Computed values

compound & symmetry & system & method & remark & result \\
\hline
α-quartz SiO2 & P3221 & F on O's site next to interstitial F, charge 0, C1 symmetry, local vibrational mode: the 2nd highest of 2, in a phonon gap & PBEsol at r2SCAN's lattice & its lab check passed, but had no case like this; may lie within the host's longitudinal optical band & harmonic wavenumber 881 cm-1 \\
amorphous InGaZnO$_4$ & - & In atom (bonded to 5 O; 3.48 Å from the defect) at interstitial H (charge -1; as a hydroxyl; nearest metals Zn at 2.4 Å, Zn at 2.5 Å, In at 2.6 Å, Zn at 3.0 Å and Ga at 3.4 Å) & r2SCAN & not checked against measurements; a learned potential made the glass; metals trap two of the electrons, and in HSE06 such forms are almost never as stable as charge +1; without the cell's charged background, about 0.2 eV higher per unit of positive charge; with the core hole its sign may differ & initial-state In 1s binding-energy shift (relative to its element's mean in the defect-free film) 0.40 eV; initial-state In 1s binding-energy shift (relative to the same atom without the defect) 0.37 eV \\
sinoite (Si$_2$N$_2$O) & - & point defect V$_\text{O}$, spin-polarized, total moment 1 μB at charge state +1 and 0 μB at charge state 0 & HSE06 & one charge is never the lowest (negative U) & transition level above valence band (+1/0) 0.98 eV; transition level below conduction band (+1/0) 5.62 eV \\
the reaction Ru(PhEt)(chd)(g) + 14 HCOOH(g) → Ru(s) + 28 CO(g) + 23 H2(g) & - & PhEt: ethylbenzene, chd: 1,3-cyclohexadiene & CCSD(T) with measured sublimation enthalpies & - & reaction enthalpy at 298 K 20.18 eV \\
rutile TiO2 & - & (101) film strained 25% of the way to the lattice of RhO2, space group P21/c, the ideal rutile cell's axes, single domain at 0 K and fixed strain & LDA & the same calculation in r2SCAN+rVV10 missed its lab check; functionals disagree over twofold along one direction; undoped rutile TiO2 comes out much too soft & mean static permittivity 219; static permittivity normal to the film 277; static permittivity along a 190; static permittivity along b 171; static permittivity along c 295 \\
amorphous oxide of In and Zn in the atomic ratio 1:2 & - & In atom (neighbours O at 2.06, 2.13, 2.18, 2.32 and 2.43 Å; nearest metal In at 3.18 Å; 6.34 Å from the defect) at an O vacancy (charge +1; the missing O was bonded to 1 In and 3 Zn; nearest metals Zn at 1.7 Å, In at 1.8 Å, Zn at 2.2 Å, Zn at 2.7 Å and In at 3.2 Å) & r2SCAN & not checked against measurements; a learned potential made the glass; it may ionize in a larger cell; this method's Ga and In couplings were 30 to 70% too small in two measured radicals; the isotropic part lacks core polarization; this form is never the stable one in HSE06 & isotropic ¹¹⁵In hyperfine coupling 80.2 MHz; principal ¹¹⁵In hyperfine value (smallest in size) 79.9 MHz; principal ¹¹⁵In hyperfine value (middle in size) 80.1 MHz; principal ¹¹⁵In hyperfine value (largest in size) 80.7 MHz \\
organosilicate glass (SiCOH) with CH3/Si = 1/3 (Si$_{30}$C$_{10}$O$_{55}$H$_{30}$ model) & - & one triplet O2 molecule, lowest-energy site in one cell, centered 2.71 Å from the nearest atom of the pristine glass, shortest contact O–H 2.76 Å & rev-vdW-DF2 on r2SCAN+rVV10 geometries & not checked against measurements; the glass is a bond-switching model; the search can miss sites where the gas takes an electron or reacts & solution energy (from the free gas, negative if bound) -0.21 eV \\
3C-SiC & - & point defect Zn$_\text{Si}$, neutral defect with 2 unpaired electrons, concentration 1 × 10²⁰ cm⁻³ & r2SCAN + T-matrix and Boltzmann transport & this method missed its lab check; leaves out scattering by the defect's spin or reorientation; may not be converged in the phonon mesh; rough, as its spin state depends on the k-points & lattice thermal conductivity at 300 K (free paths limited by boundaries to 20 nm) 29.0 W/(m K); lattice thermal conductivity at 300 K (free paths limited by boundaries to 100 nm) 59.9 W/(m K); lattice thermal conductivity at 300 K (free paths limited by boundaries to 1000 nm) 91.5 W/(m K) \\